Computed values

| crystal | space group | system | method | remark | substitutional energy [eV] |
|---|---|---|---|---|---|
| thortveitite-type indium pyrosilicate | - | substitutional W impurity at the In site, 1 out of 6 | SCAN+rVV10 | doubtful: it includes the strain energy of another functional's geometry | 2.58 |
| Ca₅In | No. 123 | substitutional Pb impurity at the In site, 1 out of 4 | PET-OMat-S (machine-learned potential) | - | -0.08 |
| alpha-molybdenum diboride | - | substitutional Sc impurity at the Mo site, 1 out of 8 | r2SCAN+SOC | - | -3.14 |
| Co₂Pd₃Ni | No. 8 | substitutional Ga impurity at the Ni site, 1 out of 6 | MACE-MPA-0 (machine-learned potential) | - | -1.24 |